First-principles data

[GGA-PBEsol] Mg3ZnGa4 [Immm], (100) surface, 7.5 Å film (remark: doubtful): density of states within about 0.2 eV of the Fermi level = 0.353 states/eV per atom